Calculated properties

With harmonic transition-state theory on r2SCAN+rVV10//rev-vdW-DF2, we obtain for the reaction Mo((CH3)3CN)(NH3)* → Mo((CH3)3CN)(NH2)* + H* on Mo/N-terminated β-Mo2N(001) (remark: the same calculation in rev-vdW-DF2 missed its lab check on barriers; the program warned about an electronic state) a log10 of the forward rate constant in s⁻¹ (200 °C) of 10.8, a log10 of the forward rate constant in s⁻¹ (300 °C) of 11.1, a log10 of the forward rate constant in s⁻¹ (400 °C) of 11.3 and a log10 of the backward rate constant in s⁻¹ (300 °C, per site at unit coverages) of -2.9.